Computed values

GGA-PBE predicts that a two-dimensional crystal of HfSe<sub>2</sub> (uniaxially strained in-plane by +0.8%, normal to a shortest lattice vector) has an ionisation energy of 5.75 eV.
rev-vdW-DF2 gives a two-dimensional crystal of Hf<sub>3</sub>TiSe<sub>8</sub> (uniaxially strained in-plane by +0.5%, normal to a shortest lattice vector) an ionisation energy of 5.58 eV.
r²SCAN gives a two-dimensional crystal of BN (uniaxial ε = +1.2% along the shortest lattice translation) an ionisation energy of 6.06 eV.
DFT-LDA predicts that a two-dimensional crystal of PbI<sub>2</sub> has an ionisation energy of 6.68 eV.
GGA-PBE gives a two-dimensional crystal of WMoSe<sub>4</sub> (uniaxially strained in-plane by -0.75%, normal to a shortest lattice vector) an ionisation energy of 5.19 eV.
HSE06@PBE gives a sheet of HfZrS4 an ionisation energy of 6.88 eV.
GGA-PBEsol gives a two-dimensional crystal of AsI<sub>3</sub> (under an in-plane biaxial strain of +1%) an ionisation energy of 6.19 eV.
DFT-LDA gives a two-dimensional crystal of HfZrSnSe<sub>6</sub> an ionisation energy of 6.04 eV.
DFT-LDA predicts that a two-dimensional crystal of Bi<sub>5</sub>SbTe<sub>9</sub> has an ionisation energy of 5.46 eV.
rVV10 gives a two-dimensional crystal of In<sub>5</sub>GaSe<sub>6</sub> (under an in-plane biaxial strain of +2.4%) an ionisation energy of 5.92 eV.
HSEsol predicts that a two-dimensional crystal of Mo<sub>2</sub>SSe<sub>3</sub> (uniaxially strained in-plane by +2%, normal to a shortest lattice vector) (remark: doubtful) has an ionisation energy of 5.80 eV.
GGA-PBE gives a two-dimensional crystal of WTe<sub>2</sub> an ionisation energy of 4.70 eV.